Relaxed structures from a DFT study of interstitial B at the Si core of the Frank partial of vacancy type in SiC (P63mc)

They can include metastable forms and reference structures, such as a clean host or a free molecule. Learned potentials proposed many of the starting structures, and made any amorphous part.

The defect in the perfect supercell (BC384Si384, net moment 0.6 μB), relaxed in r2SCAN:
769
Lattice="15.992 -20.1532 0 15.992 20.1532 0 0 0 12.3107" pbc="T T T"
C 21.317 -13.235 0.003
Si 7.109 -7.56 0
Si 23.099 -7.558 0
C 7.109 -5.666 0.003
C 12.439 -5.663 0
C 17.769 -5.662 -0.001
C 23.098 -5.663 0
Si 5.334 -5.045 0.003
Si 10.663 -5.04 0.001
Si 15.992 -5.038 -0.001
Si 21.322 -5.039 0
Si 26.65 -5.04 0.001
C 5.336 -3.155 0.004
C 10.664 -3.152 0.002
C 15.993 -3.15 -0.001
Si 8.889 -2.522 0.002
Si 14.216 -2.519 0
C 8.888 -0.627 0.002
C 14.217 -0.625 0
Si 10.665 -0.002 0.002
Si 15.993 0 -0.001
C 5.302 1.878 0.017
C 10.66 1.887 0.004
C 15.992 1.888 0
Si 7.097 2.517 0.013
Si 12.438 2.519 0.002
C 7.098 4.41 0.007
C 12.436 4.414 0.003
C 17.767 4.414 0
Si 5.322 5.029 0.003
Si 10.659 5.037 0.004
Si 15.991 5.038 0.001
C 10.66 6.926 0.002
C 15.991 6.927 0.001
Si 8.884 7.557 0.002
Si 14.215 7.558 0.001
Si 19.544 7.557 -0.001
C 8.885 9.451 -0.001
C 14.216 9.453 0
C 19.546 9.452 0
Si 10.662 10.075 0
Si 15.992 10.077 0.001
C 10.661 11.965 0.001
C 15.993 11.968 0.003
C 21.323 11.965 0.001
Si 12.437 12.595 0.002
Si 17.768 12.597 0.003
C 12.436 14.491 0.003
C 17.769 14.497 0.007
Si 15.997 15.127 0.013
C 16.003 17.041 0.022
Si 14.21 17.642 0.001
Si 15.061 -17.607 1.475
C 15.097 -15.725 1.518
Si 13.315 -15.107 1.525
Si 18.65 -15.109 1.529
C 13.323 -13.222 1.53
C 18.654 -13.226 1.534
Si 11.545 -12.593 1.532
Si 16.877 -12.591 1.529
C 11.549 -10.7 1.533
C 16.88 -10.7 1.532
C 22.211 -10.704 1.536
Si 7.997 -10.079 1.536
Si 13.326 -10.075 1.533
Si 18.657 -10.075 1.534
C 7.997 -8.191 1.538
C 13.327 -8.188 1.536
C 18.657 -8.188 1.536
C 23.987 -8.19 1.538
Si 9.774 -7.56 1.538
Si 15.104 -7.557 1.536
Si 20.434 -7.557 1.538
Si 25.764 -7.559 1.539
C 9.775 -5.665 1.54
C 15.104 -5.663 1.538
C 20.433 -5.663 1.539
C 25.763 -5.663 1.54
Si 7.999 -5.044 1.542
Si 13.327 -5.039 1.539
Si 18.657 -5.038 1.538
Si 23.986 -5.04 1.539
C 8.001 -3.154 1.542
C 13.328 -3.151 1.539
C 18.657 -3.15 1.538
C 23.987 -3.151 1.537
C 2.671 -3.135 1.55
C 29.316 -3.149 1.538
Si 6.228 -2.528 1.544
Si 11.552 -2.52 1.54
Si 16.881 -2.519 1.538
Si 22.209 -2.519 1.537
Si 27.536 -2.519 1.536
C 6.227 -0.631 1.541
C 11.552 -0.626 1.54
C 16.881 -0.624 1.538
C 22.21 -0.625 1.535
C 27.539 -0.623 1.531
C 0.875 -0.506 1.51
Si 8.005 -0.005 1.541
Si 13.329 -0.001 1.539
Si 18.657 0 1.536
Si 23.985 0 1.534
Si 29.309 0.006 1.521
C 2.555 1.864 1.511
C 7.992 1.884 1.544
C 13.326 1.888 1.54
C 18.656 1.888 1.537
C 23.986 1.888 1.533
C 29.301 1.89 1.513
Si 9.773 2.518 1.542
Si 15.103 2.519 1.539
Si 20.432 2.519 1.536
Si 25.761 2.52 1.529
C 4.418 4.388 1.546
C 9.768 4.412 1.543
C 15.102 4.414 1.54
C 20.432 4.414 1.537
C 25.762 4.414 1.531
Si 7.993 5.037 1.543
Si 13.325 5.038 1.541
Si 18.655 5.037 1.538
Si 23.984 5.038 1.534
C 7.994 6.924 1.54
C 13.326 6.927 1.54
C 18.656 6.927 1.538
C 23.986 6.926 1.535
Si 6.218 7.555 1.538
Si 11.549 7.557 1.54
Si 16.88 7.557 1.539
Si 22.209 7.557 1.536
C 11.55 9.452 1.539
C 16.881 9.453 1.539
C 22.211 9.452 1.537
Si 7.996 10.075 1.538
Si 13.327 10.076 1.539
Si 18.657 10.075 1.538
C 13.327 11.967 1.54
C 18.657 11.966 1.54
Si 15.104 12.597 1.541
Si 20.434 12.594 1.54
C 15.104 14.498 1.545
C 20.433 14.492 1.543
Si 13.323 15.112 1.541
Si 18.657 15.113 1.546
Si 2.798 -0.097 1.567
Si 4.424 2.494 1.565
Si 16.895 17.651 1.566
B 1.288 0.99 2.216
C 16.021 -18.293 2.962
C 17.77 -15.721 3.083
Si 15.984 -15.109 3.062
C 10.661 -13.228 3.071
C 15.991 -13.227 3.069
C 21.319 -13.232 3.075
Si 14.212 -12.593 3.069
Si 19.546 -12.593 3.073
C 8.885 -10.703 3.074
C 14.215 -10.701 3.071
C 19.546 -10.701 3.072
Si 10.661 -10.078 3.074
Si 15.991 -10.075 3.071
Si 21.323 -10.077 3.075
C 10.662 -8.19 3.076
C 15.992 -8.188 3.075
C 21.322 -8.189 3.076
Si 7.11 -7.563 3.078
Si 12.438 -7.557 3.076
Si 17.769 -7.556 3.075
Si 23.099 -7.558 3.077
C 7.113 -5.67 3.081
C 12.439 -5.664 3.078
C 17.768 -5.663 3.077
C 23.099 -5.663 3.078
Si 5.339 -5.051 3.083
Si 10.663 -5.04 3.079
Si 15.992 -5.038 3.077
Si 21.322 -5.039 3.077
Si 26.651 -5.04 3.079
C 5.347 -3.168 3.085
C 10.664 -3.152 3.08
C 15.993 -3.15 3.077
C 21.322 -3.15 3.076
C 26.652 -3.151 3.076
Si 3.581 -2.549 3.099
Si 8.89 -2.522 3.082
Si 14.216 -2.519 3.078
Si 19.545 -2.519 3.076
Si 24.874 -2.52 3.075
C 3.612 -0.667 3.102
C 8.889 -0.627 3.081
C 14.216 -0.625 3.078
C 19.546 -0.624 3.075
C 24.876 -0.625 3.072
C 30.185 -0.637 3.071
Si 5.366 -0.014 3.096
Si 10.666 -0.001 3.079
Si 15.993 0 3.077
Si 21.321 0 3.074
Si 26.649 0 3.071
C 5.324 1.877 3.095
C 10.661 1.887 3.08
C 15.991 1.888 3.077
C 21.321 1.888 3.074
C 26.654 1.888 3.068
Si 7.11 2.518 3.083
Si 12.439 2.519 3.079
Si 17.768 2.519 3.076
Si 23.097 2.519 3.072
Si 28.427 2.521 3.059
C 7.101 4.411 3.081
C 12.436 4.414 3.08
C 17.767 4.414 3.077
C 23.097 4.414 3.073
C 28.429 4.412 3.065
Si 5.326 5.034 3.082
Si 10.66 5.037 3.081
Si 15.99 5.038 3.079
Si 21.32 5.037 3.075
Si 26.649 5.038 3.069
C 10.66 6.926 3.079
C 15.991 6.927 3.078
C 21.321 6.926 3.075
Si 8.884 7.557 3.078
Si 14.214 7.557 3.079
Si 19.544 7.557 3.077
Si 24.875 7.557 3.074
C 8.884 9.451 3.076
C 14.215 9.453 3.078
C 19.546 9.452 3.077
Si 10.661 10.075 3.077
Si 15.992 10.076 3.078
Si 21.323 10.074 3.076
C 10.661 11.964 3.078
C 15.992 11.966 3.079
C 21.323 11.964 3.078
Si 12.437 12.594 3.079
Si 17.769 12.594 3.08
C 12.437 14.49 3.08
C 17.769 14.492 3.083
Si 15.993 15.114 3.083
C 15.995 17.019 3.089
Si 14.201 17.619 3.08
Si 17.839 -17.57 3.209
Si 15.951 20.06 3.196
Si 15.134 -17.657 4.6
C 15.114 -15.764 4.593
Si 13.327 -15.123 4.602
Si 18.666 -15.096 4.631
C 13.33 -13.234 4.607
C 18.658 -13.219 4.615
Si 11.55 -12.599 4.61
Si 16.879 -12.593 4.61
C 11.552 -10.704 4.611
C 16.881 -10.701 4.61
C 22.211 -10.703 4.613
Si 7.997 -10.079 4.614
Si 13.327 -10.077 4.611
Si 18.658 -10.075 4.612
C 7.997 -8.191 4.617
C 13.327 -8.189 4.614
C 18.657 -8.188 4.614
C 23.988 -8.189 4.616
Si 9.774 -7.56 4.616
Si 15.104 -7.557 4.614
Si 20.434 -7.557 4.615
Si 25.764 -7.559 4.617
C 9.775 -5.665 4.618
C 15.104 -5.663 4.616
C 20.433 -5.663 4.616
C 25.764 -5.664 4.618
Si 8 -5.044 4.62
Si 13.327 -5.039 4.617
Si 18.657 -5.038 4.616
Si 23.986 -5.04 4.617
C 2.67 -3.161 4.627
C 8.003 -3.155 4.621
C 13.328 -3.151 4.617
C 18.657 -3.15 4.615
C 23.987 -3.151 4.615
C 29.316 -3.155 4.62
Si 6.23 -2.526 4.625
Si 11.553 -2.52 4.618
Si 16.881 -2.519 4.616
Si 22.209 -2.519 4.614
Si 27.537 -2.523 4.616
C 6.238 -0.631 4.629
C 11.552 -0.625 4.618
C 16.881 -0.624 4.615
C 22.211 -0.625 4.612
C 27.538 -0.627 4.611
Si 2.641 0.023 4.565
Si 8.009 -0.003 4.625
Si 13.329 -0.001 4.617
Si 18.657 0 4.614
Si 23.986 0 4.611
Si 29.307 -0.007 4.62
C 7.998 1.887 4.622
C 13.326 1.888 4.618
C 18.656 1.888 4.614
C 23.987 1.888 4.61
C 29.343 1.88 4.587
Si 9.776 2.519 4.62
Si 15.103 2.519 4.617
Si 20.432 2.519 4.613
Si 25.763 2.519 4.606
C 4.445 4.417 4.625
C 9.771 4.413 4.62
C 15.102 4.414 4.618
C 20.432 4.414 4.614
C 25.763 4.413 4.608
Si 7.995 5.037 4.621
Si 13.325 5.037 4.619
Si 18.655 5.037 4.616
Si 23.985 5.037 4.611
C 7.994 6.925 4.617
C 13.325 6.926 4.618
C 18.656 6.926 4.616
C 23.987 6.925 4.612
Si 6.219 7.556 4.615
Si 11.549 7.557 4.618
Si 16.879 7.557 4.617
Si 22.21 7.557 4.614
C 11.55 9.452 4.616
C 16.88 9.453 4.617
C 22.212 9.451 4.614
Si 7.996 10.075 4.615
Si 13.326 10.075 4.617
Si 18.657 10.074 4.616
C 13.326 11.965 4.618
C 18.657 11.964 4.618
Si 15.103 12.594 4.619
Si 20.436 12.591 4.619
C 15.103 14.492 4.621
C 20.436 14.485 4.621
Si 13.323 15.108 4.621
Si 18.66 15.104 4.626
Si 16.885 17.605 4.649
C 0.885 -0.665 4.669
C 2.706 1.907 4.679
Si 4.472 2.526 4.651
C 16.008 -18.275 6.142
Si 15.993 -15.117 6.144
C 10.661 -13.229 6.148
C 15.99 -13.23 6.144
Si 14.213 -12.596 6.147
C 14.216 -10.702 6.149
Si 15.992 -10.075 6.149
C 3.546 -0.617 6.135
C 24.875 -0.625 6.15
Si 26.649 -0.001 6.149
C 26.659 1.887 6.14
Si 23.097 2.519 6.148
Si 28.437 2.519 6.137
C 28.432 4.411 6.141
Si 26.651 5.037 6.146
Si 17.782 -17.624 6.185
C 17.769 -15.734 6.159
C 21.323 -13.225 6.157
Si 19.548 -12.589 6.155
C 8.885 -10.703 6.152
C 19.547 -10.698 6.151
Si 10.662 -10.078 6.151
Si 21.324 -10.076 6.153
C 10.662 -8.19 6.153
C 15.992 -8.188 6.152
C 21.323 -8.189 6.154
Si 7.108 -7.56 6.156
Si 12.439 -7.557 6.153
Si 17.769 -7.556 6.153
Si 23.099 -7.558 6.155
C 7.108 -5.665 6.158
C 12.439 -5.663 6.156
C 17.769 -5.663 6.155
C 23.099 -5.663 6.156
Si 5.332 -5.041 6.16
Si 10.663 -5.04 6.157
Si 15.992 -5.038 6.155
Si 21.322 -5.039 6.155
Si 26.651 -5.041 6.157
C 5.333 -3.151 6.16
C 10.665 -3.151 6.158
C 15.993 -3.15 6.155
C 21.322 -3.151 6.154
C 26.652 -3.152 6.155
Si 3.558 -2.511 6.16
Si 8.89 -2.521 6.16
Si 14.216 -2.519 6.156
Si 19.545 -2.519 6.154
Si 24.874 -2.52 6.153
C 8.892 -0.626 6.161
C 14.216 -0.624 6.155
C 19.546 -0.624 6.152
C 30.205 -0.63 6.153
Si 5.328 -0.004 6.157
Si 10.667 -0.001 6.159
Si 15.993 0 6.154
Si 21.321 -0.001 6.151
C 5.348 1.886 6.174
C 10.663 1.888 6.159
C 15.991 1.888 6.155
C 21.321 1.888 6.151
Si 7.119 2.518 6.167
Si 12.439 2.519 6.157
Si 17.768 2.519 6.154
C 7.109 4.413 6.161
C 12.437 4.414 6.158
C 17.767 4.414 6.155
C 23.097 4.413 6.15
Si 5.336 5.042 6.164
Si 10.66 5.037 6.159
Si 15.99 5.038 6.156
Si 21.32 5.037 6.152
C 10.66 6.926 6.157
C 15.991 6.927 6.156
C 21.321 6.926 6.153
Si 8.884 7.557 6.157
Si 14.214 7.557 6.156
Si 19.544 7.557 6.154
Si 24.875 7.556 6.151
C 8.884 9.451 6.154
C 14.215 9.452 6.156
C 19.546 9.452 6.155
Si 10.661 10.075 6.155
Si 15.991 10.075 6.156
Si 21.323 10.074 6.154
C 10.661 11.964 6.156
C 15.991 11.965 6.158
C 21.323 11.963 6.156
Si 12.437 12.593 6.158
Si 17.769 12.591 6.159
C 12.437 14.488 6.16
C 17.768 14.486 6.162
Si 15.99 15.102 6.167
C 15.988 16.986 6.172
Si 14.213 17.626 6.16
Si 15.989 20.141 6.182
Si 15.099 -17.633 7.676
C 15.1 -15.74 7.679
Si 13.323 -15.113 7.682
Si 18.659 -15.108 7.697
C 13.325 -13.227 7.685
C 18.657 -13.223 7.691
Si 11.548 -12.595 7.687
Si 16.879 -12.593 7.685
C 11.55 -10.702 7.689
C 16.881 -10.7 7.686
C 22.212 -10.701 7.692
Si 7.996 -10.078 7.691
Si 13.326 -10.076 7.688
Si 18.657 -10.074 7.69
C 7.997 -8.19 7.693
C 13.327 -8.189 7.691
C 18.657 -8.187 7.692
C 23.988 -8.189 7.694
Si 9.774 -7.559 7.693
Si 15.104 -7.557 7.691
Si 20.434 -7.557 7.693
Si 25.764 -7.559 7.695
C 9.773 -5.664 7.695
C 15.104 -5.663 7.694
C 20.434 -5.663 7.694
C 25.764 -5.664 7.696
Si 7.997 -5.041 7.697
Si 13.327 -5.039 7.694
Si 18.657 -5.038 7.693
Si 23.986 -5.04 7.694
C 2.667 -3.151 7.698
C 7.998 -3.152 7.698
C 13.328 -3.15 7.695
C 18.657 -3.15 7.693
C 23.987 -3.151 7.692
C 29.317 -3.152 7.697
Si 6.223 -2.52 7.698
Si 11.553 -2.52 7.696
Si 16.881 -2.519 7.693
Si 22.209 -2.519 7.692
Si 27.539 -2.521 7.693
C 0.893 -0.629 7.701
C 6.221 -0.626 7.696
C 11.553 -0.625 7.697
C 16.881 -0.624 7.693
C 22.21 -0.625 7.689
C 27.539 -0.625 7.688
Si 2.672 -0.003 7.684
Si 8 -0.002 7.697
Si 13.329 0 7.695
Si 18.657 0 7.692
Si 23.985 -0.001 7.688
Si 29.313 -0.001 7.688
C 2.671 1.887 7.705
C 8.001 1.887 7.704
C 13.326 1.888 7.696
C 18.656 1.888 7.692
C 23.987 1.888 7.685
C 29.317 1.888 7.676
Si 4.449 2.519 7.704
Si 9.777 2.518 7.7
Si 15.103 2.519 7.695
Si 20.432 2.519 7.69
Si 25.763 2.52 7.681
C 4.441 4.414 7.699
C 9.772 4.413 7.699
C 15.102 4.414 7.696
C 20.432 4.414 7.692
C 25.762 4.414 7.684
Si 7.997 5.038 7.7
Si 13.325 5.037 7.697
Si 18.655 5.037 7.693
Si 23.985 5.038 7.688
C 7.995 6.926 7.697
C 13.325 6.926 7.696
C 18.656 6.927 7.694
C 23.987 6.926 7.69
Si 6.22 7.559 7.696
Si 11.549 7.556 7.696
Si 16.879 7.557 7.695
Si 22.21 7.557 7.691
C 11.549 9.451 7.694
C 16.88 9.453 7.695
C 22.211 9.451 7.692
Si 7.997 10.076 7.693
Si 13.326 10.074 7.695
Si 18.657 10.074 7.694
C 13.325 11.963 7.696
C 18.657 11.963 7.697
Si 15.102 12.592 7.699
Si 20.435 12.593 7.696
C 15.1 14.486 7.704
C 20.434 14.489 7.698
Si 13.324 15.111 7.699
Si 18.659 15.112 7.699
Si 16.883 17.628 7.704
Si 15.988 -20.148 9.22
C 15.986 -18.26 9.21
Si 17.762 -17.63 9.223
C 17.763 -15.736 9.229
Si 15.987 -15.108 9.218
C 10.658 -13.226 9.226
C 15.99 -13.223 9.223
C 21.321 -13.227 9.234
Si 14.212 -12.592 9.224
Si 19.547 -12.59 9.23
C 8.884 -10.701 9.229
C 14.215 -10.699 9.226
C 19.546 -10.699 9.228
Si 10.66 -10.076 9.228
Si 15.991 -10.074 9.226
Si 21.323 -10.076 9.231
C 10.662 -8.189 9.231
C 15.992 -8.187 9.229
C 21.323 -8.189 9.232
Si 7.108 -7.559 9.233
Si 12.438 -7.557 9.23
Si 17.769 -7.556 9.231
Si 23.099 -7.558 9.233
C 7.108 -5.664 9.236
C 12.439 -5.663 9.233
C 17.769 -5.662 9.232
C 23.099 -5.663 9.233
Si 5.332 -5.041 9.236
Si 10.662 -5.04 9.234
Si 15.992 -5.038 9.232
Si 21.322 -5.039 9.233
Si 26.651 -5.04 9.235
C 5.332 -3.152 9.236
C 10.663 -3.151 9.235
C 15.993 -3.15 9.232
C 21.322 -3.15 9.231
C 26.652 -3.151 9.232
Si 3.558 -2.52 9.233
Si 8.888 -2.521 9.236
Si 14.217 -2.519 9.233
Si 19.545 -2.519 9.231
Si 24.874 -2.52 9.231
C 3.557 -0.625 9.23
C 8.887 -0.626 9.236
C 14.217 -0.624 9.233
C 19.545 -0.624 9.23
C 24.872 -0.625 9.226
C 30.205 -0.623 9.226
Si 5.334 -0.002 9.234
Si 10.664 -0.001 9.235
Si 15.993 0 9.232
Si 21.321 -0.001 9.229
Si 26.645 0 9.224
C 5.332 1.887 9.243
C 10.661 1.888 9.239
C 15.992 1.888 9.233
C 21.321 1.888 9.228
C 26.646 1.888 9.219
Si 7.108 2.519 9.24
Si 12.438 2.519 9.237
Si 17.768 2.519 9.232
Si 23.096 2.519 9.225
Si 28.418 2.523 9.212
C 7.105 4.413 9.238
C 12.436 4.414 9.236
C 17.767 4.414 9.233
C 23.097 4.414 9.227
C 28.424 4.416 9.219
Si 5.33 5.038 9.237
Si 10.66 5.037 9.238
Si 15.991 5.038 9.234
Si 21.32 5.038 9.23
Si 26.647 5.04 9.223
C 10.66 6.926 9.236
C 15.991 6.927 9.234
C 21.321 6.926 9.231
Si 8.884 7.557 9.235
Si 14.214 7.557 9.235
Si 19.545 7.557 9.232
Si 24.874 7.558 9.228
C 8.884 9.451 9.233
C 14.215 9.452 9.234
C 19.546 9.452 9.233
Si 10.661 10.075 9.233
Si 15.992 10.076 9.235
Si 21.323 10.075 9.232
C 10.661 11.964 9.234
C 15.991 11.966 9.238
C 21.323 11.964 9.234
Si 12.437 12.595 9.235
Si 17.769 12.595 9.235
C 12.437 14.49 9.238
C 17.768 14.491 9.238
Si 15.992 15.114 9.24
C 15.991 17.004 9.242
Si 14.213 17.634 9.234
Si 15.08 -17.617 10.728
C 29.303 1.893 10.748
C 15.091 -15.728 10.751
Si 13.316 -15.107 10.757
Si 18.653 -15.106 10.763
C 13.322 -13.222 10.762
C 18.655 -13.222 10.766
Si 11.545 -12.592 10.764
Si 16.878 -12.589 10.761
C 11.549 -10.699 10.766
C 16.881 -10.698 10.764
C 22.21 -10.704 10.771
Si 7.996 -10.078 10.769
Si 13.325 -10.075 10.765
Si 18.658 -10.074 10.767
C 7.997 -8.19 10.771
C 13.327 -8.187 10.768
C 18.657 -8.187 10.77
C 23.987 -8.19 10.772
Si 9.774 -7.558 10.77
Si 15.104 -7.556 10.769
Si 20.434 -7.557 10.771
Si 25.764 -7.559 10.773
C 9.774 -5.664 10.773
C 15.104 -5.663 10.771
C 20.434 -5.663 10.772
C 25.763 -5.663 10.773
Si 7.998 -5.042 10.774
Si 13.327 -5.039 10.772
Si 18.657 -5.038 10.771
Si 23.986 -5.039 10.772
C 7.999 -3.153 10.775
C 13.328 -3.15 10.772
C 18.657 -3.15 10.771
C 23.987 -3.151 10.77
C 2.665 -3.15 10.774
C 29.319 -3.148 10.775
Si 6.225 -2.524 10.773
Si 11.552 -2.52 10.773
Si 16.881 -2.519 10.771
Si 22.209 -2.519 10.77
Si 27.538 -2.519 10.77
C 0.89 -0.617 10.755
C 6.225 -0.628 10.771
C 11.552 -0.625 10.773
C 16.881 -0.624 10.771
C 22.209 -0.625 10.768
C 27.534 -0.624 10.762
Si 2.664 0.005 10.758
Si 8.002 -0.003 10.774
Si 13.329 -0.001 10.772
Si 18.657 0 10.77
Si 23.984 0 10.766
Si 29.303 0.006 10.754
C 2.658 1.889 10.756
C 7.988 1.886 10.783
C 13.327 1.888 10.774
C 18.657 1.888 10.77
C 23.983 1.888 10.764
Si 4.435 2.518 10.774
Si 9.77 2.518 10.779
Si 15.103 2.519 10.773
Si 20.433 2.519 10.768
Si 25.756 2.52 10.759
C 4.434 4.411 10.775
C 9.768 4.412 10.777
C 15.102 4.414 10.773
C 20.432 4.414 10.769
C 25.761 4.414 10.763
Si 7.993 5.036 10.777
Si 13.325 5.038 10.774
Si 18.655 5.037 10.771
Si 23.983 5.038 10.766
C 7.994 6.924 10.775
C 13.326 6.927 10.774
C 18.656 6.927 10.771
C 23.986 6.926 10.767
Si 6.218 7.555 10.774
Si 11.55 7.557 10.774
Si 16.88 7.557 10.773
Si 22.209 7.557 10.769
C 11.55 9.453 10.772
C 16.881 9.453 10.773
C 22.211 9.452 10.77
Si 7.996 10.075 10.771
Si 13.328 10.077 10.772
Si 18.657 10.076 10.772
C 13.328 11.967 10.774
C 18.657 11.966 10.774
Si 15.105 12.6 10.778
Si 20.435 12.594 10.773
C 15.106 14.502 10.784
C 20.434 14.49 10.776
Si 13.325 15.115 10.776
Si 18.657 15.112 10.774
Si 16.884 17.641 10.773
Si 17.737 -17.603 12.248
Si 31.946 0.024 12.247
C 15.963 -18.243 12.257
C 17.754 -15.723 12.3
Si 15.979 -15.097 12.288
C 10.658 -13.225 12.304
C 15.987 -13.217 12.299
Si 14.209 -12.588 12.301
Si 19.545 -12.593 12.306
C 8.884 -10.702 12.307
C 14.214 -10.697 12.304
C 19.546 -10.701 12.306
Si 10.66 -10.076 12.306
Si 15.991 -10.074 12.304
Si 21.323 -10.077 12.308
C 10.662 -8.189 12.308
C 15.992 -8.187 12.307
C 21.322 -8.189 12.309
Si 12.438 -7.557 12.308
Si 17.769 -7.556 12.308
C 21.322 -3.15 12.309
C 26.651 -3.15 12.309
Si 3.565 -2.535 12.304
Si 19.545 -2.519 12.309
Si 24.873 -2.519 12.308
C 3.567 -0.637 12.291
C 19.546 -0.624 12.308
C 24.873 -0.625 12.305
C 30.19 -0.617 12.295
Si 5.347 -0.008 12.308
Si 21.321 -0.001 12.307
Si 26.646 0.001 12.301
C 21.321 1.888 12.307
C 26.643 1.888 12.297
Si 17.768 2.519 12.309
Si 23.096 2.519 12.305
Si 28.411 2.523 12.286
C 23.097 4.414 12.306
C 28.424 4.417 12.298
Si 21.32 5.038 12.308
Si 26.646 5.04 12.302
C 21.321 6.926 12.308
Si 24.873 7.558 12.306
Si 21.323 10.075 12.309
